Calculated properties

When Ir-193 Mossbauer data on Ir2CuB in Cmcm is calculated with r²SCAN, the quadrupole splitting (Ir) is -2.36 mm/s, the field gradient Vzz (Ir) is -15.2 ×10²¹ V/m² and the field gradient's asymmetry (Ir) is 0.23.
We ran r²SCAN on Ir-193 Mossbauer data on GdIrBN in P4/nmm and found that its quadrupole splitting (Ir) is 6.88 mm/s, its field gradient Vzz (Ir) is 44.6 ×10²¹ V/m² and its field gradient's asymmetry (Ir) is 0.00.
We ran r²SCAN on Au-197 Mossbauer data on Pd3Au in Pmmn and found that its quadrupole splitting (Au) is -0.12 mm/s, its field gradient Vzz (Au) is -1.01 ×10²¹ V/m² and its field gradient's asymmetry (Au) is 0.96.
We ran r²SCAN on Au-197 Mossbauer data on SrYAuS3 in P21/m and found that its quadrupole splitting (Au) is 2.86 mm/s, its field gradient Vzz (Au) is 26.9 ×10²¹ V/m² and its field gradient's asymmetry (Au) is 0.12.
We ran r²SCAN on Ir-193 Mossbauer data on VIrPtZn in P4mm and found that its quadrupole splitting (Ir) is 2.80 mm/s, its field gradient Vzz (Ir) is 18.1 ×10²¹ V/m² and its field gradient's asymmetry (Ir) is 0.00.
We ran r²SCAN on Au-197 Mossbauer data on AuSn4 in I41/a and found that its quadrupole splitting (Au) is 0.09 mm/s.
We ran r²SCAN on the 197Au Mössbauer spectrum of Zr2Au in C2/m and found that its quadrupole splitting (Au) is -2.33 mm/s, its field gradient Vzz (Au) is -20.4 ×10²¹ V/m² and its field gradient's asymmetry (Au) is 0.68.
We ran r²SCAN on Au-197 Mossbauer data on Hf2MoAu in P4/mmm and found that its quadrupole splitting (Au) is -2.65 mm/s, its field gradient Vzz (Au) is -24.9 ×10²¹ V/m² and its field gradient's asymmetry (Au) is 0.00.
We ran r²SCAN on Au-197 Mossbauer data on Sc2Pd8Au in C2/m and found that its quadrupole splitting (Au) is -0.46 mm/s, its field gradient Vzz (Au) is -3.78 ×10²¹ V/m² and its field gradient's asymmetry (Au) is 0.93.
When the 197Au Mössbauer spectrum of La2NiAu in Pmc21 is calculated with r²SCAN, the quadrupole splitting (Au) is -2.54 mm/s, the field gradient Vzz (Au) is -22.2 ×10²¹ V/m² and the field gradient's asymmetry (Au) is 0.72.
We ran r²SCAN on the 193Ir Mössbauer spectrum of SrIrSn in C2/m and found that its quadrupole splitting (Ir) is 4.09 mm/s, its field gradient Vzz (Ir) is 26.3 ×10²¹ V/m² and its field gradient's asymmetry (Ir) is 0.24.
We ran r²SCAN on Au-197 Mossbauer data on Ag2Au2Bi in C2/m and found that its quadrupole splitting (Au) is -0.47 mm/s, its field gradient Vzz (Au) is -4.46 ×10²¹ V/m² and its field gradient's asymmetry (Au) is 0.04.
When Au-197 Mossbauer data on B2 AuZn is calculated with r²SCAN, the quadrupole splitting (Au) is 0.01 mm/s, the field gradient Vzz (Au) is 0.084 ×10²¹ V/m² and the field gradient's asymmetry (Au) is 0.00.
When Au-197 Mossbauer data on ZrAuInGa in Pmmm is calculated with r²SCAN, the quadrupole splitting (Au) is 1.80 mm/s, the field gradient Vzz (Au) is 17.0 ×10²¹ V/m² and the field gradient's asymmetry (Au) is 0.03.
When the 193Ir Mössbauer spectrum of TiIrO4 in Cmmm is calculated with r²SCAN, the quadrupole splitting (Ir) is -3.54 mm/s, the field gradient Vzz (Ir) is -21.9 ×10²¹ V/m² and the field gradient's asymmetry (Ir) is 0.54.
We ran r2SCAN+rVV10 on Au-197 Mossbauer data on Cs6AuBr3F2 in C2/m and found that its quadrupole splitting (Au) is 0.44 mm/s, its field gradient Vzz (Au) is 3.78 ×10²¹ V/m² and its field gradient's asymmetry (Au) is 0.81.
We ran r²SCAN on Au-197 Mossbauer data on AuInAs2 in P2/m and found that its quadrupole splitting (Au) is 2.85 mm/s, its field gradient Vzz (Au) is 26.4 ×10²¹ V/m² and its field gradient's asymmetry (Au) is 0.33.
When the 197Au Mössbauer spectrum of Zr2AuGa in P4/mmm is calculated with r²SCAN, the quadrupole splitting (Au) is -1.80 mm/s, the field gradient Vzz (Au) is -17.0 ×10²¹ V/m² and the field gradient's asymmetry (Au) is 0.00.
When Ir-193 Mossbauer data on HfFeIrIn in F-43m is calculated with r²SCAN, the quadrupole splitting (Ir) is 0.01 mm/s, the field gradient Vzz (Ir) is 0.053 ×10²¹ V/m² and the field gradient's asymmetry (Ir) is 0.00.
When Au-197 Mossbauer data on Sr6AuN in C2/m is calculated with r2SCAN+rVV10, the quadrupole splitting (Au) is 1.18 mm/s, the field gradient Vzz (Au) is 9.69 ×10²¹ V/m² and the field gradient's asymmetry (Au) is 0.98.
When Au-197 Mossbauer data on Ni2AuIn in P4/mmm is calculated with r²SCAN, the quadrupole splitting (Au) is -1.20 mm/s, the field gradient Vzz (Au) is -11.3 ×10²¹ V/m² and the field gradient's asymmetry (Au) is 0.00.
When Ir-193 Mossbauer data on Sr2IrPt3Si4 in P-4m2 is calculated with r²SCAN, the quadrupole splitting (Ir) is -0.91 mm/s, the field gradient Vzz (Ir) is -5.87 ×10²¹ V/m² and the field gradient's asymmetry (Ir) is 0.00.
When the 193Ir Mössbauer spectrum of Zr3Co8Ir in R3m is calculated with r²SCAN, the quadrupole splitting (Ir) is -0.27 mm/s, the field gradient Vzz (Ir) is -1.73 ×10²¹ V/m² and the field gradient's asymmetry (Ir) is 0.00.
When Ir-193 Mossbauer data on Ta5Mo4Ir in P4/mmm is calculated with r²SCAN, the quadrupole splitting (Ir) is -4.27 mm/s, the field gradient Vzz (Ir) is -27.7 ×10²¹ V/m² and the field gradient's asymmetry (Ir) is 0.00.
When the 193Ir Mössbauer spectrum of Ba6IrAg2Au in P21/c is calculated with r²SCAN, the quadrupole splitting (Ir) is 0.28 mm/s, the field gradient Vzz (Ir) is 1.65 ×10²¹ V/m² and the field gradient's asymmetry (Ir) is 0.80.
We ran r2SCAN+rVV10 on Au-197 Mossbauer data on AuGaTe2 in P1 and found that its quadrupole splitting (Au) is 4.12 mm/s, its field gradient Vzz (Au) is 38.8 ×10²¹ V/m² and its field gradient's asymmetry (Au) is 0.11.
When Ir-193 Mossbauer data on Bi2PtIrO8 in P2/m is calculated with r²SCAN, the quadrupole splitting (Ir) is 1.95 mm/s, the field gradient Vzz (Ir) is 12.6 ×10²¹ V/m² and the field gradient's asymmetry (Ir) is 0.20.
When Ir-193 Mossbauer data on Sc2IrAgGa4 in Amm2 is calculated with r²SCAN, the quadrupole splitting (Ir) is 1.85 mm/s, the field gradient Vzz (Ir) is 12.0 ×10²¹ V/m² and the field gradient's asymmetry (Ir) is 0.09.
When Ir-193 Mossbauer data on ScIrPtZn in Pmmm is calculated with r²SCAN, the quadrupole splitting (Ir) is 3.10 mm/s, the field gradient Vzz (Ir) is 18.6 ×10²¹ V/m² and the field gradient's asymmetry (Ir) is 0.71.
We ran r2SCAN+rVV10 on Au-197 Mossbauer data on Tl2Au2UTe4 in C2/m and found that its quadrupole splitting (Au) is 0.65 mm/s, its field gradient Vzz (Au) is 6.06 ×10²¹ V/m² and its field gradient's asymmetry (Au) is 0.16.
We ran r2SCAN+rVV10 on Ir-193 Mossbauer data on PtIr2(NH3)10Cl10 in C2/m and found that its quadrupole splitting (Ir) is 1.73 mm/s, its field gradient Vzz (Ir) is 11.2 ×10²¹ V/m² and its field gradient's asymmetry (Ir) is 0.04.
When Ir-193 Mossbauer data on Rb3Sr3IrO8 in R-3m is calculated with r²SCAN, the quadrupole splitting (Ir) is -0.24 mm/s, the field gradient Vzz (Ir) is -1.57 ×10²¹ V/m² and the field gradient's asymmetry (Ir) is 0.00.